With phonons at Γ and the response to a field (r2SCAN+rVV10), we obtain for monoclinic AuAsTe (C2/c, No. 15) (temperature: 600, bands: hse06, carriers: holes, doping: 19) a zero-frequency dielectric constant ε(0) given to AMSET of 32.1 and an effective POP energy of 15 meV.
With phonons at Γ and the response to a field (r2SCAN+rVV10), we obtain for monoclinic Bi₂AsS₂ (C2/m, No. 12) a zero-frequency dielectric constant ε(0) given to AMSET of 41.3 and an effective POP energy of 21 meV.
Calculations on orthorhombic indium gallium zinc oxide (Imma, No. 74) (temperature: 300, bands: hse06, carriers: electrons, doping: 19) with phonons at Γ and the response to a field (r2SCAN) yield a zero-frequency dielectric constant ε(0) given to AMSET of 11.4 and an effective POP energy of 67 meV.
With phonons at Γ and the response to a field (r2SCAN), we obtain for tetragonal CdZnSb₃As (P4₁, No. 76) a zero-frequency dielectric constant ε(0) given to AMSET of 13.9 and an effective POP energy of 17 meV.
With phonons at Γ and the response to a field (r2SCAN), we obtain for scheelite-type lead molybdate (temperature: 900, bands: hse06, carriers: electrons, doping: 19) a zero-frequency dielectric constant ε(0) given to AMSET of 28.4 and an effective POP energy of 32 meV.
Calculations on triclinic LaCo₄Sn₃Sb₉ (P1, No. 1) with phonons at Γ and the response to a field (r2SCAN+rVV10) yield a zero-frequency dielectric constant ε(0) given to AMSET of 57.5 and an effective POP energy of 16 meV.
With phonons at Γ and the response to a field (r2SCAN+rVV10), we obtain for CuSbTe2 (C2/m) a zero-frequency dielectric constant ε(0) given to AMSET of 82.2 and an effective POP energy of 16 meV.
Calculations on BaSnGeAs2 (P42mc) (temperature: 300, bands: hse06, carriers: electrons, doping: 19) with phonons at Γ and the response to a field (r2SCAN) yield a zero-frequency dielectric constant ε(0) given to AMSET of 21.6 and an effective POP energy of 14 meV.
Calculations on Be2Sn2AsP3 (C2) with phonons at Γ and the response to a field (r2SCAN) yield a zero-frequency dielectric constant ε(0) given to AMSET of 12.1 and an effective POP energy of 36 meV.
With phonons at Γ and the response to a field (r2SCAN+rVV10), we obtain for trigonal Hg₂W₃MoSe₈ (P3̄m1, No. 164) (temperature: 600, bands: hse06, carriers: electrons, doping: 19) a zero-frequency dielectric constant ε(0) given to AMSET of 13.8 and an effective POP energy of 20 meV.
Calculations on cubic IrSbTe (P2₁3, No. 198) (temperature: 900, bands: hse06, carriers: holes, doping: 19) with phonons at Γ and the response to a field (r2SCAN) yield a zero-frequency dielectric constant ε(0) given to AMSET of 23.3 and an effective POP energy of 24 meV.
Calculations on Te8S (C2) (temperature: 900, bands: hse06, carriers: electrons, doping: 19) with phonons at Γ and the response to a field (r2SCAN+rVV10) yield a zero-frequency dielectric constant ε(0) given to AMSET of 32.6 and an effective POP energy of 13 meV.
Calculations on orthorhombic SbSe (Cmce, No. 64) (temperature: 600, bands: hse06, carriers: electrons, doping: 19) with phonons at Γ and the response to a field (r2SCAN+rVV10) yield a zero-frequency dielectric constant ε(0) given to AMSET of 98.0 and an effective POP energy of 16 meV.
Calculations on orthorhombic Ag₂CdGeS₄ (Pna2₁, No. 33) with phonons at Γ and the response to a field (r2SCAN) yield a zero-frequency dielectric constant ε(0) given to AMSET of 9.2 and an effective POP energy of 29 meV.
Calculations on Ra3GaN3 (Pnma) (temperature: 900, bands: hse06, carriers: electrons, doping: 19) with phonons at Γ and the response to a field (r2SCAN) yield a zero-frequency dielectric constant ε(0) given to AMSET of 18.5 and an effective POP energy of 32 meV.
With phonons at Γ and the response to a field (r2SCAN+rVV10), we obtain for monoclinic BiCd₂SbI₄ (P2/m, No. 10) (temperature: 600, bands: hse06, carriers: electrons, doping: 19) a zero-frequency dielectric constant ε(0) given to AMSET of 11.1 and an effective POP energy of 14 meV.